1. a-InGaZnO$_{4}$ containing one V_O (cooling rate = 3 K/ps), model 4 (168 atoms/cell): HSE06 (relaxed in HSE06) + transition-state theory with r²SCAN prefactors (remark: a learned potential made the glass; not checked against measurements) E$_{a}$ of defect diffusion in charge state +2, 100–400 °C 2.19 eV, base-10 logarithm of the diffusivity prefactor D$_{0}$ in cm²/s in the +2 charge state, 100–400 °C 0.3